Task: estimate the PET-OMat-S (machine-learned potential) result for Ca2Hf2SnCl5 (Immm).
Answer: Voigt–Reuss–Hill shear modulus 19.28 GPa and Young's modulus (Voigt–Reuss–Hill average) 50.95 GPa

Task: estimate the rigid-ion Morse (force field) result for ZrCu₂MgO₄ (No. 187).
Answer: lowest q = 0 optical phonon frequency ν_opt (minus sign if imaginary) 78.76 cm-1